First-principles data

Ti substituting for Ni at the (011) twin boundary in MnP-type NiSi, 3.01 solute atoms per nm²; PBEsol + Landauer transport (remark: the same calculation in r2SCAN missed its lab check on pure metals' clean boundaries; the functionals differ widely on the added resistance; may not be converged); increase in resistance-area product over the clean boundary -0.090 fΩ m²; area-normalized resistance 1.69 fΩ m²; average probability of electron reflection 49.2 %; Landauer G/A 0.2902 ×10¹⁵ S/m²
Mg at the Σ7 (111) twist grain boundary of fcc Cu, on Cu sites, solute coverage 0.86 atoms/nm²; r2SCAN + Landauer transport (remark: this method missed its lab check on pure metals' clean boundaries; the solute changed the boundary's structure; may not be converged); increase in resistance-area product over the clean boundary -0.003 fΩ m²; area-normalized resistance 0.101 fΩ m²; average probability of electron reflection 10.1 %; Landauer G/A 1.003 ×10¹⁵ S/m²
O solute at the 52.2° asymmetric (3 4̄ 0)/(2 1̄1 10) boundary, Σ75, in FCC Ir, lowest-energy configuration found, 3.61 solute atoms/nm²; PBEsol + spin-orbit coupling + Landauer transport (remark: the same calculation in r2SCAN missed its lab check on pure metals' clean boundaries; the solute changed the boundary's structure); increase in resistance-area product over the clean boundary 0.089 fΩ m²; area-normalized resistance 0.701 fΩ m²; average reflection probability R for electrons incident from the (3 4̄ 0) grain 57.8 %; average reflection probability R for electrons incident from the (2 1̄1 10) grain 57.3 %; Landauer G/A 0.8213 ×10¹⁵ S/m²
Cl-decorated (101̄3)[12̄10] symmetric tilt grain boundary in hcp Ru, on Ru sites, solute coverage 2.25 atoms/nm²; PBEsol + Landauer transport (remark: the same calculation in r2SCAN missed its lab check on pure metals' clean boundaries; may not be converged); increase in resistance-area product over the clean boundary 0.16 fΩ m²; area-normalized resistance 0.480 fΩ m²; average probability of electron reflection 45.6 %; Landauer G/A 0.9496 ×10¹⁵ S/m²